First-principles data

A neutral Zr-on-Zn antisite in ZrCu9Zn2 [C2/m] (36-atom cell, from the pure elements) was studied in PET-OMAD-S (machine-learned potential), where its formation energy E$_{f}$ equals -1.04 eV.
A neutral Al vacancy defect (2-fold site) in Al$_{5}$Fe [I4/mcm] (Al-rich case, periodic cell with 24 atoms) was studied in HSE06 hybrid DFT (remark: doubtful: it includes the strain energy of another functional's geometry), where its formation energy E$_{f}$ equals 0.12 eV.
Within DFT-LDA, a neutral Al vacancy defect (site 5 of 5) in Al$_{5}$Ga$_{3}$N$_{7}$As [Cm] (32 atoms per supercell, pure elements as reference) (remark: doubtful: it includes the strain energy of another functional's geometry) is found to have a formation energy E$_{f}$ of 7.05 eV.
A neutral Se vacancy defect in Zn$_{4}$S$_{2}$SeTe [Pmm2] (32 atoms per supercell, pure elements as reference) was studied in r2SCAN meta-GGA, where its formation energy E$_{f}$ equals 3.60 eV.
A neutral Au vacancy in Pd5Au2Ag [Pbam] (32-atom cell, from the pure elements) was studied in HSE06 hybrid DFT (remark: doubtful: it includes the strain energy of another functional's geometry), where its formation energy E$_{f}$ equals 1.68 eV.
A neutral Cl vacancy defect in TiCdInCl$_{6}$ [P312] (27 atoms per supercell, pure elements as reference) was studied in PET-OMat-S (machine-learned potential), where its formation energy E$_{f}$ equals 2.81 eV.
The neutral Zr self-interstitial in Zn$_{3}$Zr$_{2}$ [P4/mbm] (Zr-rich case, periodic cell with 30 atoms) was studied in HSE06 hybrid DFT (remark: doubtful: it includes the strain energy of another functional's geometry), where its formation energy E$_{f}$ equals 1.76 eV.
Within r2SCAN meta-GGA, a neutral Ni vacancy defect in Ni$_{2}$Pt$_{2}$W [C2/m] (30 atoms per supercell, pure elements as reference) is found to have a formation energy E$_{f}$ of 1.47 eV.
Within r2SCAN meta-GGA, a neutral Zn-on-Mo antisite defect in MoZnN$_{2}$ [P6$_{3}$mc] (32 atoms per supercell, pure elements as reference) is found to have a formation energy E$_{f}$ of 5.59 eV.
Within r2SCAN meta-GGA, the neutral S self-interstitial in rock-salt NpS (S-rich case, periodic cell with 32 atoms) is found to have a formation energy E$_{f}$ of -3.04 eV.
Within HSE06 hybrid DFT, a neutral As-on-P antisite defect (next to 3 Al and 1 In) in Al$_{4}$In$_{4}$P$_{3}$As$_{5}$ [Cm] (32 atoms per supercell, pure elements as reference) is found to have a formation energy E$_{f}$ of 0.08 eV.
Within r2SCAN meta-GGA, a neutral Al vacancy defect (5-fold site) in Al$_{6}$AgSr [P4/mmm] (32 atoms per supercell, pure elements as reference) is found to have a formation energy E$_{f}$ of 1.27 eV.
Within HSE06 hybrid DFT, a neutral Se vacancy defect (next to 3 Ca, 2 Ge and 1 Sn) in SnCa$_{2}$GeSe$_{4}$ [P2/m] (32 atoms per supercell, pure elements as reference) (remark: doubtful: it includes the strain energy of another functional's geometry) is found to have a formation energy E$_{f}$ of 2.95 eV.
A neutral Pt-on-Rh antisite defect in Rh$_{2}$Pt$_{2}$Ca$_{3}$Ge$_{4}$ [Immm] (33 atoms per supercell, pure elements as reference) was studied in GGA-PBEsol, where its formation energy E$_{f}$ equals -0.01 eV.
The neutral O self-interstitial in Zn$_{3}$CdMg$_{3}$O$_{7}$ [Cm] (28 atoms per supercell, pure elements as reference) was studied in SevenNet-0 (machine-learned potential), where its formation energy E$_{f}$ equals 1.57 eV.
Within GGA-PBEsol, a neutral Sc vacancy defect in In$_{2}$Cu$_{4}$TiSc [P4/mmm] (32 atoms per supercell, pure elements as reference) is found to have a formation energy E$_{f}$ of 2.64 eV.
Within GGA-PBEsol, a neutral Ru vacancy (site 2 of 2) in Sr2Ru3O8 [C2/m] (26-atom cell, from the pure elements) (remark: doubtful) is found to have a formation energy E$_{f}$ of 1.08 eV.
Within r2SCAN meta-GGA, the neutral Zn self-interstitial in Zn$_{3}$MgO$_{4}$ [Cc] (32 atoms per supercell, pure elements as reference) is found to have a formation energy E$_{f}$ of 4.00 eV.
Within PET-OMat-S (machine-learned potential), a neutral Sn-on-Ge antisite in Ru2GeSn [P4/mmm] (32-atom cell, from the pure elements) is found to have a formation energy E$_{f}$ of 0.51 eV.
Within PET-MAD-S 1.6 (machine-learned potential), a neutral Zr vacancy defect in ZrHf$_{3}$N$_{4}$ [P$\bar{6}$m2] (32 atoms per supercell, pure elements as reference) is found to have a formation energy E$_{f}$ of 4.06 eV.
Within PET-OMAD-S (machine-learned potential), a neutral In-on-Y antisite defect in In$_{3}$AgAuPtY$_{3}$ [P3] (27 atoms per supercell, pure elements as reference) is found to have a formation energy E$_{f}$ of 1.95 eV.
A neutral Al vacancy (next to 10 Al and 1 Co) in MnCoAl12 [Amm2] (28-atom cell, from the pure elements) was studied in r2SCAN meta-GGA, where its formation energy E$_{f}$ equals 0.35 eV.
Within PBEsol+D3(BJ), the neutral Ge self-interstitial in GaGeSe [R$\bar{3}$m] (24 atoms per supercell, pure elements as reference) (remark: doubtful) is found to have a formation energy E$_{f}$ of 2.16 eV.
Within GGA-PBEsol, a neutral Ru-on-Mg antisite defect in RhRuZrMg [P4mm] (32 atoms per supercell, pure elements as reference) is found to have a formation energy E$_{f}$ of 1.57 eV.
Within mBEEF, a neutral O vacancy defect (next to 1 V) in WV$_{2}$HfO$_{10}$ [P4] (28 atoms per supercell, pure elements as reference) (remark: doubtful: it includes the strain energy of another functional's geometry) is found to have a formation energy E$_{f}$ of 3.54 eV.
The neutral Li self-interstitial in GaTl$_{2}$LiF$_{6}$ [P$\bar{3}$m1] (30 atoms per supercell, pure elements as reference) was studied in r2SCAN+SOC, where its formation energy E$_{f}$ equals 0.10 eV.
Within PET-OMat-S (machine-learned potential), a neutral Sr vacancy defect in Cu$_{3}$Sr$_{2}$Se$_{2}$O$_{2}$ [I4/mmm] (36 atoms per supercell, pure elements as reference) is found to have a formation energy E$_{f}$ of 4.72 eV.
A neutral Ga-on-Se antisite defect in a sheet of GaSe (Ga-rich case, periodic cell with 36 atoms) was studied in GGA-PBEsol, where its formation energy E$_{f}$ equals 2.00 eV.
Within HSE06 hybrid DFT, a neutral B interstitial in CsCl-type CaPd [Pm-3m] (32-atom cell, Ca-rich) (remark: doubtful: it includes the strain energy of another functional's geometry) is found to have a formation energy E$_{f}$ of 1.78 eV.
A neutral Ti vacancy in YTiNO2 [I212121] (40-atom cell, from the pure elements) was studied in r2SCAN meta-GGA, where its formation energy E$_{f}$ equals 8.48 eV.
Within r2SCAN meta-GGA, a neutral Ag vacancy defect in Ag$_{2}$SrTe$_{2}$ [P$\bar{3}$m1] (45 atoms per supercell, pure elements as reference) is found to have a formation energy E$_{f}$ of 0.58 eV.
A neutral Zn vacancy defect (next to 2 S and 2 Se) in Zn$_{3}$Cd$_{3}$S$_{4}$Se$_{2}$ [P$\bar{4}$m2] (24 atoms per supercell, pure elements as reference) was studied in HSE06 hybrid DFT (remark: doubtful: it includes the strain energy of another functional's geometry), where its formation energy E$_{f}$ equals 4.75 eV.